First-principles data

Formula  Space group  Method  Result
LaCoSi3  I4mm  r²SCAN  formation energy -0.63 eV per atom
Sn4AuSb5  #69  HSE06  volume per atom 27.4 Å³/atom